Calculated properties

When La on Hf's site next to P on Si's site in HfSiO4 (space group I41/amd) (in its lowest form at each charge) is calculated with r2SCAN (remark: not checked against measurements), the lowest principal value of the elastic dipole (positive if it expands the crystal) (charge 0) is 19.6 eV, the middle principal value of the elastic dipole (positive if it expands the crystal) (charge 0) is 24.4 eV and the highest principal value of the elastic dipole (positive if it expands the crystal) (charge 0) is 24.7 eV.
When the vacancy-sodium pair (V_Zn–Na_Zn) in zincblende SZn (space group F-43m, #216) (most favourable atomic arrangement for each defect charge) is calculated with HSE06 (remark: not checked against measurements), the lowest principal value of the elastic dipole (positive if it expands the crystal) (charge -1, Fermi level at the valence band top) is -4.9 eV, the middle principal value of the elastic dipole (positive if it expands the crystal) (charge -1, Fermi level at the valence band top) is 4.8 eV and the highest principal value of the elastic dipole (positive if it expands the crystal) (charge -1, Fermi level at the valence band top) is 6.8 eV.
When the vacancy-rhenium pair (V_Au–Re_Au) in fcc Au (most stable configuration on the diffusion path) is calculated with r2SCAN (remark: the same calculation in PBEsol missed its lab check), the lowest principal value of the elastic dipole (positive if it expands the crystal) is -9.5 eV, the middle principal value of the elastic dipole (positive if it expands the crystal) is -8.8 eV and the highest principal value of the elastic dipole (positive if it expands the crystal) is -8.8 eV.
We ran HSE06 on the magnesium-lithium pair (Mg_Al–Li_Al) in wurtzite AlN (most favourable atomic arrangement for each defect charge) (remark: the spin is unsure; not checked against measurements) and found that its lowest principal value of the elastic dipole (positive if it expands the crystal) (charge 0) is 8.2 eV, its middle principal value of the elastic dipole (positive if it expands the crystal) (charge 0) is 14.4 eV and its highest principal value of the elastic dipole (positive if it expands the crystal) (charge 0) is 15.1 eV.
We ran HSE06 on substitutional osmium on the aluminum site (Os_Al) in α-Al₂O₃ (most favourable atomic arrangement for each defect charge) (remark: not checked against measurements) and found that its lowest principal value of the elastic dipole (positive if it expands the crystal) (charge -1, Fermi level at the valence band top) is 8.9 eV, its middle principal value of the elastic dipole (positive if it expands the crystal) (charge -1, Fermi level at the valence band top) is 17.3 eV and its highest principal value of the elastic dipole (positive if it expands the crystal) (charge -1, Fermi level at the valence band top) is 17.3 eV.
We ran r2SCAN on Si on N's site next to Ti on Si's site in beta-Si3N4 (space group P63/m) (in its lowest form at each charge) (remark: not checked against measurements) and found that its lowest principal value of the elastic dipole (positive if it expands the crystal) (charge +1, Fermi level at the valence band top) is 16.5 eV, its middle principal value of the elastic dipole (positive if it expands the crystal) (charge +1, Fermi level at the valence band top) is 24.8 eV and its highest principal value of the elastic dipole (positive if it expands the crystal) (charge +1, Fermi level at the valence band top) is 44.0 eV.
We ran r2SCAN on the vacancy-lutetium pair (V_O–Lu_Hf) in monoclinic HfO₂ (most favourable atomic arrangement for each defect charge) (remark: not checked against measurements) and found that its lowest principal value of the elastic dipole (positive if it expands the crystal) (charge -1, Fermi level at the valence band top) is 1.8 eV, its middle principal value of the elastic dipole (positive if it expands the crystal) (charge -1, Fermi level at the valence band top) is 3.9 eV and its highest principal value of the elastic dipole (positive if it expands the crystal) (charge -1, Fermi level at the valence band top) is 8.6 eV.
We ran DD-r²SCAN on P on Te's site next to a vacancy of Zn in ZnTe (space group F-43m) (in its lowest form at each charge) (remark: the pair may not be bound; not checked against measurements) and found that its lowest principal value of the elastic dipole (positive if it expands the crystal) (charge -2, Fermi level at the valence band top) is -8.5 eV, its middle principal value of the elastic dipole (positive if it expands the crystal) (charge -2, Fermi level at the valence band top) is -7.9 eV and its highest principal value of the elastic dipole (positive if it expands the crystal) (charge -2, Fermi level at the valence band top) is -7.9 eV.
We ran r2SCAN on N on O's site next to a vacancy of O in cubic Sc2O3 (space group Ia-3) (in its lowest form at each charge) (remark: not checked against measurements) and found that its lowest principal value of the elastic dipole (positive if it expands the crystal) (charge -1, Fermi level at the valence band top) is 2.9 eV, its middle principal value of the elastic dipole (positive if it expands the crystal) (charge -1, Fermi level at the valence band top) is 3.4 eV and its highest principal value of the elastic dipole (positive if it expands the crystal) (charge -1, Fermi level at the valence band top) is 5.0 eV.
When the hydrogen-gallium pair (Hᵢ–Ga_Mg) in B1 MgO (most favourable atomic arrangement for each defect charge) is calculated with HSE06 (remark: not checked against measurements), the lowest principal value of the elastic dipole (positive if it expands the crystal) (charge -2, Fermi level at the valence band top) is 27.1 eV, the middle principal value of the elastic dipole (positive if it expands the crystal) (charge -2, Fermi level at the valence band top) is 27.4 eV and the highest principal value of the elastic dipole (positive if it expands the crystal) (charge -2, Fermi level at the valence band top) is 27.4 eV.
We ran HSE06 on interstitial beryllium (Beᵢ) in rutile O₂Sn (most stable configuration on the diffusion path) (remark: not checked against measurements) and found that its lowest principal value of the elastic dipole (positive if it expands the crystal) (charge +2, Fermi level at the valence band top) is 4.1 eV, its middle principal value of the elastic dipole (positive if it expands the crystal) (charge +2, Fermi level at the valence band top) is 4.2 eV and its highest principal value of the elastic dipole (positive if it expands the crystal) (charge +2, Fermi level at the valence band top) is 4.2 eV.
We ran r2SCAN on interstitial chromium (Crᵢ) in α-quartz GeO₂ (space group P3₁21, #152) (most stable configuration on the diffusion path) (remark: a rival form or path lies close; the supercell may bias an open shell's anisotropy; not checked against measurements) and found that its lowest principal value of the elastic dipole (positive if it expands the crystal) (charge +3, Fermi level at the valence band top) is -2.6 eV, its middle principal value of the elastic dipole (positive if it expands the crystal) (charge +3, Fermi level at the valence band top) is 0.1 eV and its highest principal value of the elastic dipole (positive if it expands the crystal) (charge +3, Fermi level at the valence band top) is 2.1 eV.